Calculated properties

## V3S4 (C2/m), (110) surface, 9.2 Å film
PET-OMat-S (machine-learned potential) results
remark: not the ground state
surface energy γ: 0.85 J/m2

## Fe3B2(101) (P4/mbm, tetragonal), 5.0-Å-thick slab
PET-OMat-S (machine-learned potential) results
surface energy γ: 2.79 J/m2

## Ti8Si(100) (I4/mmm, tetragonal), 4.3-Å-thick slab
N12 results
remark: doubtful: it includes the strain energy of another functional's geometry
surface energy γ: 2.23 J/m2

## YbPb(101) (P4/mmm, tetragonal), 5.5-Å-thick slab
MS-PBEl results
remark: doubtful: it includes the strain energy of another functional's geometry
surface energy γ: 0.59 J/m2